The (11-20) facet of InSn4 (space group No. 191) was studied in DFT-r2SCAN, where its vacuum work function equals 4.15 eV.

The (110) facet of YCrB4 (space group No. 55) was studied in r2SCAN+rVV10, where its vacuum work function equals 3.79 eV.

The (0001) facet of LiHfCdB3 (space group No. 164) was studied in DFT-r2SCAN, where its vacuum work function equals 3.76 eV.

The (110) facet of MnBeB3 (space group No. 10) (non-spin-polarized) was studied in DFT-PBEsol, where its vacuum work function equals 5.06 eV.

Within DFT-r2SCAN, the (101) facet of HoCoSn (space group No. 62) is found to have a vacuum work function of 3.44 eV.

The (10-14) surface of LiPdGa (space group P-3m1) was studied in DFT-r2SCAN, where its vacuum work function equals 3.56 eV.

The (221) facet of Zr3Ag (space group No. 221) was studied in r2SCAN+rVV10, where its vacuum work function equals 3.71 eV.

Within DFT-r2SCAN, the (120) facet of MgRuN2 (space group No. 33) is found to have a vacuum work function of 3.78 eV.

Within r2SCAN+rVV10, the (110) facet of BiScTe (space group No. 129) is found to have a vacuum work function of 3.87 eV.

The (100) facet of Ti5N2 (space group No. 15) was studied in DFT-r2SCAN, where its vacuum work function equals 3.89 eV.

Within DFT-r2SCAN, the (010) surface of Nb3CuB3 (space group Cmcm) is found to have a vacuum work function of 3.82 eV.

Within DFT-r2SCAN, the (114) facet of FeNi2 (space group No. 141) is found to have a vacuum work function of 4.69 eV.